Simulation summary

A Si atom (bonded to 1 O at 1.64 Å, 1 N at 1.71 Å and 2 Si at 2.29 to 2.34 Å; bonded to the added N; 2.5 Å into the Si from the interface) at a regular Si-Si bond with added NH (charge 0; 1.2 Å into the Si from the interface) in a stack of atomistic model 3 of SiO2 on the (001) surface of silicon was studied in PBEsol ΔSCF on HSE06 geometries (remark: atoms' shifts narrowly missed their lab check; one small model of the interface; the frozen core made Si's shifts 12% too large in test molecules), where its core-level Si 2p binding-energy shift (relative to the same atom without the defect) equals 0.43 eV, its initial-state part of the Si 2p shift (relative to the same atom without the defect) equals 0.20 eV and its final-state (screening) part of the Si 2p shift (relative to the same atom without the defect) equals 0.23 eV.

OH incorporated substitutionally on the tellurium sublattice of a free-standing GaTe monolayer was studied in dielectric-dependent range-separated hybrid r2SCAN (remark: such values missed their lab check), where its transition level above valence band (+1/0) equals 1.33 eV, its transition level below conduction band (+1/0) equals 1.51 eV, its transition level relative to the vacuum level (+1/0) equals -4.76 eV, its transition level above valence band (0/-1) equals 1.75 eV, its transition level below conduction band (0/-1) equals 1.08 eV and its transition level relative to the vacuum level (0/-1) equals -4.34 eV.

Within HSE06 band edges on the r2SCAN+rVV10 line-up, a shorted capacitor of polar (Pca21) ZrO2 (001) between Ti-ended TiN(111) electrodes (8 cation planes thick, rock-salt TiN strained to fit the film, abrupt single-domain model, polarization counted from cubic fluorite, with 1/2 O removed for each outermost cation at its top interface, polarized away from the top interface) (remark: this method missed its lab check) is found to have an electron barrier (interface that the polarization points away from) of 1.24 eV, an electron barrier (interface that the polarization points toward) of 1.01 eV, a hole barrier (interface that the polarization points away from) of 4.34 eV and a hole barrier (interface that the polarization points toward) of 4.58 eV.

A Ga atom (bonded to 4 O; 3.60 Å from the defect) at an O vacancy (charge 0; the missing O was bonded to 2 In, 1 Ga and 1 Zn; nearest metals In at 1.7 Å, Ga at 1.8 Å, In at 2.7 Å, Zn at 2.7 Å and Ga at 3.6 Å) in a-In–Ga–Zn–O with cation ratio In:Ga:Zn = 3:1:2 was studied in r²SCAN (remark: not checked against measurements; a learned potential made the glass; with the core hole its sign may differ), where its initial-state Ga 1s binding-energy shift (relative to its element's mean in the defect-free film) equals 0.14 eV and its initial-state Ga 1s binding-energy shift (relative to the same atom without the defect) equals -0.17 eV.

an Al vacancy near the interface of a SiO2 layer on the polar faces of Al0.25Ga0.75N (3.1 Å into the Al0.25Ga0.75N from interface 1, the metal face, (0001), of Al0.25Ga0.75N against SiO2, site bonded to 4 N) was studied in HSE06 (remark: one site in one model), where its net spin moment (charge state -1) equals 2 μB, its shortest distance across the vacancy, N-N (charge state -1) equals 3.40 Å and its largest Hirshfeld spin of one atom, on N (charge state -1) equals 0.79 μB.

Within HSE06 on r2SCAN geometries, an O atom (bonded to 3 In at 2.08 to 2.16 Å) in amorphous In-Zn mixed oxide with a molar In-to-Zn ratio of 1:1 (quenched sample no. 7, free of defects) (remark: such values missed their lab check; a learned potential made the glass) is found to have a quadrupole coupling C_Q of ¹⁷O of 4.54 MHz.

Within HSE06, C replacing Hf near the interface of an amorphous HfO2 layer on amorphous SiO2 (0.1 Å from interface 2 in a-SiO2, coordinated by 7 O) (remark: one site in one model; its depth differs with its charge) is found to have a net spin moment (charge state +2) of 0.00 μB, a length of the C atom's shortest bond, to O (charge state +2) of 1.223 Å and an intrinsic atomic orbital (IAO) charge of the C atom (charge state +2) of 0.75 e.

An O atom (bonded to 3 In; to 4 In without the defect; 3.82 Å from the defect) at interstitial H (charge +1; as a hydroxyl; nearest metals Zn at 2.6 Å, In at 2.7 Å, In at 3.0 Å, In at 3.0 Å and In at 3.0 Å) in a-In–Ga–Zn–O with cation ratio In:Ga:Zn = 2:1:1 was studied in r²SCAN (remark: not checked against measurements; a learned potential made the glass; includes a lasting rearrangement of the glass; without the cell's charged background, about 0.2 eV higher per unit of positive charge; with the core hole its sign may differ), where its initial-state O 1s binding-energy shift (relative to its element's mean in the defect-free film) equals -0.45 eV and its initial-state O 1s binding-energy shift (relative to the same atom without the defect) equals -0.46 eV.

Within r2SCAN+rVV10, the band of the skeletal bend at C bonded to Mo and O (mixed with the skeletal bend at Mo bonded to five C and O; torsion of OH bonded to Si; the 4th highest in wavenumber of 4 such; one mode per cell) at the reacting site after the step Mo(CO)6 → Mo(CO)5* + CO on α-cristobalite SiO2(101) with 4.9 single silanols per nm² (1.6 nm² cell) (remark: such values missed their lab check in r2SCAN+rVV10; the product may have lower forms; less sure, as it couples to atoms that were held) is found to have a harmonic wavenumber of 332 cm-1 and a harmonic wavenumber with D in place of H of 335 cm-1.

The band of the antisymmetric Si-Cl stretch of Cl bonded to Si (one mode per cell) at the reacting site after the step SiH2Cl2(g) → SiHCl2* + H* (at an adatom and the nearest rest atom (bare Si and bare Si)) on clean Si(111) 2×2 adatom reconstruction (computational cell 1.5 nm² in area) was studied in rev-vdW-DF2 (remark: not checked against measurements; the product may have lower forms), where its infrared intensity (per cell, field normal to the surface) equals 1.0 km/mol.

Within r²SCAN, Sb-site-doped GaSb (F-43m) with 2.7×10²⁰ Ge atoms per cm³ (1.56% of that sublattice) (without spin-orbit coupling, r2SCAN+rVV10 cell size and shape kept as before doping, periodically spaced neutral dopants) (remark: not checked against measurements) is found to have a dopant scattering potential for holes (rms matrix element times cell volume, between states 0.45 Å⁻¹ apart and 0.22 eV from the band edge) of 35 eV Å³.

A Ga atom (bonded to 4 O; 3.37 Å from the defect) at interstitial H (charge +1; as a hydroxyl; nearest metals Ga at 2.4 Å, Ga at 2.5 Å, Ga at 2.6 Å, Ga at 3.0 Å and Ga at 3.4 Å) in amorphous In-Ga mixed oxide with a molar In-to-Ga ratio of 1:5 was studied in HSE06 on r2SCAN geometries (remark: such values missed their lab check; a learned potential made the glass), where its quadrupole coupling C_Q of ⁷¹Ga equals 21.9 MHz.

Within r2SCAN+rVV10, a gain peak (mostly the symmetric C-H stretch of CH3 bonded to Pt) in the infrared difference spectrum (after less before, reacting groups only, field normal to the surface, 20 cm-1 line width) of the step Pt(MeCp)Me3 → Pt(MeCp)Me2* + Me* on Ir(111) (clean) (computational cell 1.0 nm² in area) (remark: not checked against measurements; other bonds also changed, which the equation doesn't show; the product may have lower forms) is found to have an infrared intensity gained (per cell, as that of one line of the same height) of 23 km/mol.

Within PBEsol on r2SCAN+rVV10 geometries, perovskite CaTiO3 with 1 Bi for Ca and 1 K for Ca in 8 formula units (lowest arrangement found, stress-free, space group Pmm2, pseudocubic axes a ≤ b ≤ c) (remark: not checked against measurements; functionals give different space groups) is found to have a mean Born effective charge of O along a of -3.09 e, a mean Born effective charge of O along b of -2.99 e and a mean Born effective charge of O along c of -2.74 e.

WSe2 (P63/mmc, hexagonal) (2H, (0001)[2-1-10] shear, all other stress components relaxed) was studied in r2SCAN+rVV10 (remark: on a k-mesh that may miss the band edges), where its calculated band gap (at 7.9% shear strain) equals 1.19 eV, its calculated band gap (at 8.8% shear strain) equals 1.20 eV and its calculated band gap (at 10.5% shear strain) equals 1.22 eV.

Within PW6B95-D3(BJ)//ωB97X-D3(BJ), the gas-phase proton-transfer reaction SiCl(NH2)3 + NH3 → Si(NH2)4 + HCl (remark: the same calculation in ωB97M-V missed its lab check on activation energies) is found to have a transition-state enthalpy at 298 K (relative to the separated reactants, singlet path, step 2 of 2) of 3.9 kJ/mol.